DFT results

| formula | space group | theory | remark | result |
|---|---|---|---|---|
| La₈Ge₃AsTe₄ | R3̄m | r2SCAN+rVV10 | - | centre of gravity of the occupied Ge 4p states with respect to the Fermi energy -1.18 eV; number of electrons in occupied 4s states per As atom 1.5; centre of gravity of the occupied As 4s states with respect to the Fermi energy -10.31 eV; number of electrons in occupied 4p states per As atom 3.8; centre of gravity of the occupied As 4p states with respect to the Fermi energy -2.31 eV; number of electrons in occupied 5s states per Te atom 1.6 |
| PbBiSbO₆ | P3̄1c | r2SCAN meta-GGA | - | O quadrupolar coupling constant CQ (absolute value) 6.47 MHz; maximum oxygen nuclear quadrupole resonance (NQR) frequency 1.91 MHz |
| Ti₃TaIn₂C₂ | P3m1 | r2SCAN meta-GGA | metallic, and in good metals electrons carry most of the heat | electronic thermal conductivity κe at room temperature estimated using the Wiedemann-Franz law 31 W/m·K; B/G ratio 1.39; longitudinal acoustic velocity 6.10 km/s; transverse sound velocity 3.69 km/s; mean sound velocity vm 4.08 km/s; ΘD 492 K; glass limit of κ_lat 1.2 W/m·K |
| C15H12Br2O3 | P-1 | r2SCAN+rVV10 shifted to the HSE06 gap | - | index of refraction at 26° to the a-axis for a wavelength of 589 nm 1.64; n (λ = 589 nm, E at 32° to b) 1.91; refractive index at 589 nm at 41° to the c axis 2.14 |